ordered Ta1.5Nb1.5Sn (Pmm2, No. 25) / r²SCAN / shear modulus G: 44 GPa / Young modulus: 123 GPa
ZnAl5 (P63/mmc, No. 194) / r²SCAN / shear modulus G: 42 GPa / Young modulus: 109 GPa